Simulation summary

amorphous InGaZnO4, Ga atom (bonded to 4 O; 3.20 Å from the defect) at an O vacancy holding one H (charge -1; as H on metal; the missing O was bonded to 3 In and 1 Zn; nearest metals Zn at 1.6 Å, In at 2.0 Å, In at 2.3 Å, In at 2.5 Å and Ga at 3.6 Å) / HSE06 on r2SCAN geometries (remark: such values missed their lab check; a learned potential made the glass; metals trap two of the electrons, and in HSE06 such forms are almost never as stable as charge +1) / nuclear quadrupole coupling constant C_Q of ⁷¹Ga: -12.5 MHz